AlInSb2 [R3m], (0001) plane strained biaxially by +0.75% by MACE-MPA-0 (machine-learned potential) → lowest zone-center optical phonon frequency (negative if imaginary) 40.70 1/cm
As2K2Pb [Ibam] by HSE06@PBE → calculated lowest direct bandgap 0.998 eV